{"compound": "a-InGaZnO4 (low density, 4.75 g/cc)", "system": "O atom (bonded to 1 In and 2 Ga at 1.84 to 2.11 Å) (the higher in coupling of 2 such), defect-free, quenched sample 5", "method": "HSE06 on r2SCAN geometries", "remark": "such values missed their lab check; a learned potential made the glass", "¹⁷O quadrupole coupling constant (C_Q) [MHz]": 5.63}